Task: estimate the rev-vdW-DF2 on r²SCAN+rVV10 geometries result for the reaction Si-O + H2S → Si-SH + H-O of one molecule with one Si-O bond in amorphous SiO₂ containing one OH for every six silicon atoms (simulated as Si₃₆O₇₅H₆) (one representative site, d(Si–O) = 1.61 Å, ∠Si–O–Si = 150°, attacked Si bound to 4 O, leaving O to 2 Si) (remark: barely checked against measurements; the glass is a bond-switching model; probably about 0.2 eV too low, to judge by coupled cluster on molecules).
Answer: transition-state energy relative to the gas-phase molecule and pristine glass 2.07 eV and activation energy relative to the molecule's lowest-energy state next to the bond 2.50 eV

Q: What does PBEsol on rescaled r²SCAN geometries give for a free-standing 1.09 nm thick (112) film of NbP (space group I4₁md, No. 109) (asymmetric slab of 10 atomic layers, ordered N adlayer (3.4 atoms/nm²) on the Nb-terminated top surface) (remark: not checked against measurements)?
A: The surface binding energy per adsorbed N atom with respect to ½ N₂ (negative if favourable, not ZPE-corrected) is -1.03 eV.

Task: estimate the r²SCAN result for Pd replacing Mg in normal spinel MgAl₂O₄ (remark: the spin is unsure).
Answer: m_loc(Pd), q = +3, PAW-sphere projection 0.53 Bohr magnetons, m_loc(Pd), q = +2, PAW-sphere projection 1.06 Bohr magnetons, m_loc(Pd), q = +1, PAW-sphere projection 1.67 Bohr magnetons, m_loc(Pd), q = 0, PAW-sphere projection 1.36 Bohr magnetons and m_loc(Pd), q = -1, PAW-sphere projection 0.78 Bohr magnetons

Q: What does r²SCAN give for an O atom (bonded to 2 In, 1 Ga and 1 Zn; 2.49 Å from the defect) at interstitial H (charge -1; as H on metal; nearest metals Ga at 1.9 Å, Ga at 2.0 Å, In at 2.0 Å, Zn at 2.6 Å and In at 3.3 Å) in a-InGaZnO (In:Ga:Zn = 2:3:1) (remark: not checked against measurements; a learned potential made the glass; usually not the lowest form at this charge; without the cell's charged background, about 0.2 eV higher per unit of positive charge; with the core hole its sign may differ)?
A: The initial-state oxygen 1s core-electron binding energy minus its mean value in the film without defects is 0.14 eV and the defect-induced initial-state shift in the O 1s binding energy of the same atom is -0.12 eV.

Task: estimate the rev-vdW-DF2 result for the reaction Ru(CH3)Cp(CO)2* → Ru(CH3)Cp(CO)* + CO* on Ru(0001) precovered with 10.1 H per nm² (supercell area of 1.59 nm²) (remark: this method missed its lab check on clean surfaces' barriers; the search may have missed a lower arrangement of the layer).
Answer: ETS − EIS, with the adsorbed reactant as initial state 0.26 eV, ETS relative to the gas-phase reactant -2.24 eV and transition-state destabilization relative to the clean surface, both energies referenced to the gas (positive = less stable) 0.40 eV

Task: estimate the PBEsol ΔSCF on r²SCAN geometries result for Cd on Ga's site next to a vacancy of N in wurtzite GaN (space group P63mc) (charge +2, atom: Ga with 3 N at 1.87 to 1.88 Å, 2.3 Å from the defect) (remark: such values missed their lab check, which had only other elements).
Answer: Ga 2p core-electron binding energy shift (ΔCEBE) relative to the pristine lattice 1.54 eV

Q: What does r²SCAN give for a Li–Ga defect pair (Li(Mg)–Ga(Mg)) in MgO (charge-state-specific ground-state geometry) (remark: not checked against measurements)?
A: The lowest eigenvalue of the elastic dipole tensor in charge state 0 (positive for lattice expansion) is -2.7 eV, the intermediate eigenvalue of the elastic dipole tensor in charge state 0 (positive for lattice expansion) is -1.9 eV and the P1 in the 0 charge state (elastic dipole principal values ordered P1 ≥ P2 ≥ P3, positive for dilatation of the crystal) is -1.8 eV.

Task: estimate the r²SCAN+rVV10//rev-vdW-DF2 result for SiCH₂CHCH₂ on the Ni/Si-terminated NiSi(010) surface (b < a < c setting) (remark: the same calculation in rev-vdW-DF2 missed its lab check).
Answer: reaction energy to form it from the gases CH₄, SiH₄ and H₂ 1.25 eV

Q: What does RPBE ΔSCF on r²SCAN+rVV10 geometries give for a Si atom (bonded to 2 H and 2 I, and to Al of the surface) of intact adsorbed SiH2I2 on bare Al(111) (coverage 0.91 per nm²) (remark: its lab check passed, but had no case like this)?
A: The Si 2p3/2 core-level binding energy relative to EF (calibrated against one experimental peak) is 99.99 eV.

Task: estimate the HSE result for Pd replacing B in zinc-blende BAs.
Answer: distance between Pd and its nearest neighbor As in the 0 charge state 2.29 Å, displacement of Pd from the lattice site in charge state 0 0.21 Å, distance between Pd and its nearest neighbor As in the -1 charge state 2.27 Å and displacement of Pd from the lattice site in charge state -1 0.12 Å

Task: estimate the PBEsol ΔSCF on r²SCAN+rVV10 geometries result for a surface Al atom (bonded to 3 O, and to Se of the adsorbate; 0.3 Å above the adsorbate-free surface's top heavy atom) beside intact adsorbed H2Se on bare alpha-Al₂O₃ (0001) (at a coverage of 0.73/nm²) (remark: its lab check passed, but had no case like this; at best metastable, as a reacted form is lower).
Answer: Al 2p3/2 relative binding energy (substrate line set to zero) -0.06 eV

Q: What does TASK give for Ti on Al's site near the interface of amorphous Al2O3 on amorphous InGa3Zn2O8 (0.0 Å into the amorphous InGa3Zn2O8 from interface 1, at a site bonded to 5 O) (remark: one site in one model; one charge is only metastable; the glass itself may hold the carrier)?
A: The E(+1/0) − EV, with EV of amorphous InGa₃Zn₂O₈ is 3.16 eV.

Q: What does GGA-PBEsol give for tetragonal (P42/nmc) Hf0.5Zr0.5O2 with Ti on 12.5% of the cation sites (clamped to the polar phase's (001) plane at -2% biaxial strain, in its own lowest orientation, one quasi-random Hf14Zr14Ti4O64 cell) (remark: not checked against measurements; the tetragonal cell is distorted, and is tetragonal only on average)?
A: The average high-frequency dielectric constant ε∞ is 5.48.

Task: estimate the HSE06-D3(BJ)//r²SCAN+rVV10 result for the reaction O-H* + ZnEt2 → O-ZnEt* + C2H6 (first ligand exchange) on low-cristobalite SiO₂(101) carrying 2.4 TMS-capped sites (OSiMe3) and 2.4 OH per nm² (cell area 1.63 nm²) (remark: r2SCAN+rVV10 missed its lab check on barriers).
Answer: E_act (adsorbed reactants → TS) 0.91 eV, TS energy relative to isolated reactants 0.19 eV, reverse activation energy relative to the adsorbed products 1.82 eV and maximum rise in energy from any state to a later one on the full reaction and desorption profile 0.91 eV

Task: estimate the LAK + defect scattering theory result for a vacancy–N defect pair (V(Ca)–Nᵢ) in CaSi₂ (space group R-3m, No. 166) (in a hole beside the vacant site) (remark: not checked against measurements; less reliable, as a host atom has left its site; probably only metastable against splitting into two defects).
Answer: direction-averaged residual resistivity per atomic percent in the dilute limit 83.7 μΩ cm per at.%

Q: What does r²SCAN give for a Ga–Al defect pair (Ga(Sn)–Al(Sn)) in tetragonal rutile SnO₂ (charge-state-specific ground-state geometry) (remark: the pair may not be bound; not checked against measurements)?
A: The min eig(Pij), elastic dipole tensor, q = -2, EF − E_VBM = 0 (positive for expansion) is -20.8 eV, the elastic dipole P_mid (intermediate eigenvalue, positive for outward expansion of the crystal), charge -2, EF = VBM is -12.8 eV and the largest principal elastic dipole component, q = -2, Fermi level referenced to and set at the VBM (positive sign for lattice dilation) is -12.2 eV.

Q: What does r²SCAN+rVV10 with HSE06 band edges give for vanadium (V, which isn't a vacancy) on Ge's site in Ge4Se3S (space group P-1) (an ordered alloy, on the 2i site with 1 S + 2 Se neighbours at a mean 2.53 Å) (remark: not converged with the cell's size; less sure for a partly filled d or f shell; a charge may not be stable; this method missed its lab check)?
A: The (+1/0) level relative to the valence band maximum is 0.07 eV and the (+1/0) level's depth below the conduction band minimum is 1.39 eV.

Task: estimate the r²SCAN-D4/SMD//B3LYP-D4 result for the In(OH)₂(H₂O)-PH₂ + H₂O₂ reaction in water (In–P bond oxidation, cluster model of InP) (2 additional explicit water molecules, 1 M etchant, stepwise oxidation) (remark: this method missed its lab check; B3LYP-D4 and ωB97M-V disagree, so the saddle may be misplaced; the metal has fewer neighbors than in many solids, so may react far more easily than its film; the metal may hold too few waters; ωB97M-V's barriers on metals are below measured ones).
Answer: Gibbs energy of activation at 25 °C taken as the largest increase from the reactants or any preceding minimum 72.5 kJ/mol and decadic logarithm of the Eyring–Polanyi rate per bond in s⁻¹ at 25 °C with etchant at 1 mol dm⁻³ 0.1

Q: What does transition-state theory on r²SCAN+rVV10 give for the reaction W-O + H2S → W-SH + H-O of one molecule with one W-O bond in a-WO₃ (at one 1.7 Å bond picked for a low transition state, with the attacked W bonded to 4 O, and the leaving O to 1 W) (remark: not checked against measurements; a learned potential made the glass; other bonds change too; its cells are open ones, with large voids; may be several orders of magnitude too high; the search is unsure in glasses with a metal; includes the molecule's move from another atom, where it may react more easily; the attacked bond doesn't fully break; no tunnelling or back reaction)?
A: The log10 of the reaction rate constant k in s⁻¹ at 25 °C, starting from the molecular precursor state beside the bond is 4.9.

Task: estimate the GGA-PBEsol result for yttrium- and tungsten-doped TiO₂ anatase (2 Y and 1 W in place of titanium in 16 formula units) (space group P1, fully optimized lattice, most stable atomic arrangement found, axes referred to ideal anatase with a ≤ b) (remark: not checked against measurements).
Answer: unit cell parameter a 3.772 Å, length of lattice vector b 3.841 Å, lattice parameter c 10.030 Å, volume per f.u. 36.32 Å³ and maximum absolute deviation of the lattice angles α, β, γ from 90° 0.2 °

Task: estimate the rev-vdW-DF2 result for a single Zn adatom on a free monolayer of MoS2, with one top S in 16 missing (unreacted with the surface) (remark: the same calculation in r2SCAN+rVV10 missed its lab check).
Answer: binding energy relative to the free atom (positive = bound) 0.53 eV

Q: What does r²SCAN on r²SCAN+rVV10 geometries give for a Pbcn Hf₀.₅Zr₀.₅O₂ (101) slab in vacuum (8 cation layers) (Miller indices referred to a 4.9 × 5.7 × 5.2 Å cell, alternating Hf and Zr planes, 3 H₂O adsorbed per 41 Å² cell on each surface) (remark: the same calculation in r2SCAN+rVV10 missed its lab check)?
A: The E_surf (mean of both faces, relative to the crystal and free H2O at 0 K) is -0.11 J/m².

Q: What does r²SCAN on HSE06 geometries give for W on Hf's site next to a vacancy of O in monoclinic HfO2 (space group P21/c) (charge +1, spin 1/2, on the O site with 4 Hf at a mean 2.20 Å, about C1 symmetry)?
A: The total hafnium spin population is -0.01 electrons, the total oxygen spin population is 0.20 electrons and the total tungsten spin population is 0.81 electrons.

Q: What does HSE06-D3(BJ)//r²SCAN+rVV10 with a ωB97M-V cluster correction give for the etch step (*Ge)GeH3 → *GeH + GeH2(g) (GeH2 leaving; once the site has reacted with 2 H2) on Ge(111), with one H on each top Ge atom (1.25 nm² cell) (remark: r2SCAN+rVV10 missed its lab check on desorption; may include the relief of strain in an etched pit)?
A: The rxn energy (to sep. products) is 1.78 eV.